Relaxed structures from a DFT study of a free-standing (010) film of 8 cation layers cut from non-polar orthorhombic (Pbcn) ZrO2; indexed on a 5.0 × 5.6 × 5.2 Å cell, bare

They can include metastable forms, forms that only their symmetry keeps from distorting, and reference structures, such as a clean host or a free molecule. Many lattices were held, and may come from another functional. Learned potentials proposed many of the starting structures, and made any amorphous part.

A film (32 O and 16 Zr atoms), relaxed in r2SCAN+rVV10:
48
Lattice="5.0287 0 0 0 5.183 0 0 0 35.4" pbc="T T F"
Zr 2.511 1.302 6.981
O 1.495 2.971 7.081
O 3.528 4.816 7.082
O 1.341 0.437 8.321
O 3.681 2.166 8.321
Zr 2.512 3.893 8.634
Zr 5.026 1.302 9.626
O 1.136 2.995 10.002
O 3.886 4.792 10.003
O 1.128 0.394 11.191
O 3.894 2.211 11.191
Zr 5.026 3.894 11.656
Zr 2.512 1.302 12.39
O 1.366 2.97 12.884
O 3.659 4.819 12.886
O 1.38 0.375 14.018
O 3.644 2.23 14.017
Zr 2.512 3.894 14.54
Zr 5.026 1.302 15.198
O 1.141 2.957 15.732
O 3.882 4.83 15.735
O 1.138 0.364 16.84
O 3.888 2.239 16.841
Zr 0 3.892 17.382
Zr 2.514 1.299 18.023
O 1.374 2.953 18.564
O 3.654 4.829 18.566
O 1.37 0.362 19.671
O 3.656 2.235 19.672
Zr 2.513 3.89 20.207
Zr 5.027 1.298 20.864
O 1.131 2.961 21.387
O 3.895 4.818 21.389
O 1.147 0.372 22.517
O 3.881 2.223 22.518
Zr 0 3.889 23.015
Zr 2.515 1.296 23.746
O 1.383 2.978 24.212
O 3.646 4.798 24.212
O 1.374 0.398 25.398
O 3.653 2.195 25.4
Zr 2.514 3.888 25.775
Zr 0.002 1.297 26.766
O 1.169 3.024 27.079
O 3.856 4.754 27.08
O 1.018 0.373 28.317
O 4.015 2.217 28.321
Zr 5.026 3.889 28.419
